DFT results

Compound & Case & Functional & Remark & Result \\
\hline
amorphous In-Ga-Zn oxide (In:Ga:Zn = 2:1:3) & Zn atom (bonded to 4 O; to 5 O without the defect; 2.13 Å from the defect) at interstitial H (charge -1; as a hydroxyl; nearest metals Zn at 2.1 Å, Zn at 2.3 Å, Zn at 2.4 Å, In at 2.5 Å and In at 2.7 Å) & HSE06 on r2SCAN geometries & such values missed their lab check; a learned potential made the glass; the structure isn't a minimum in HSE06; metals trap two of the electrons, and in HSE06 such forms are almost never as stable as charge +1; includes a lasting rearrangement of the glass & C_Q (e²qQ/h) of ⁶⁷Zn -20.2 MHz \\
bare Ir(111) & ordered monolayer of the alcohol C18H38O (R-OH → RO* + ½ H2, R = octadecyl), 4.49 molecules per nm², 2 per cell & r2SCAN+rVV10 on rev-vdW-DF2 geometries & this kind of calculation missed its lab check; such changes were mostly too negative & ΔΦ -1.65 eV \\